DFT results

Calculations on monoclinic UPb2Tl2Se6 [C2/m] with r2SCAN shifted to the HSE06 gap+SOC yield a static refractive index n(0) of 3.02, an electronic part of the relative permittivity (εel) of 9.09, a real refractive index (589 nm) of 3.58, a long-wavelength birefringence of 0.276, a birefringence (λ = 589 nm) of 0.505 and an absorption threshold for vertical transitions at α = 1 μm⁻¹ of 1.75 eV.
With DFT (r2SCAN), we obtain for monoclinic Sn4AuPd2 [C2/m] a 450 nm reflectance of 65 %, a 550 nm reflectance of 69 %, a 633 nm reflectance of 70 % and a 650 nm reflectance of 70 %.
Calculations on Ba5SiAt4 [I4/m] with r2SCAN+rVV10 yield an average QTAIM atomic volume of Ba of 32.5 Å3, an average QTAIM atomic volume of Si of 56.0 Å3 and an average QTAIM atomic volume of At of 56.7 Å3.
With r2SCAN+U, we obtain for rhombohedral MoSiP3O11 [R-3c] a mean net atomic charge of Mo from Bader analysis of 2.16 e, a mean net atomic charge of Si from Bader analysis of 3.37 e, a mean net atomic charge of P from Bader analysis of 3.90 e and a mean net atomic charge of O from Bader analysis of -1.57 e.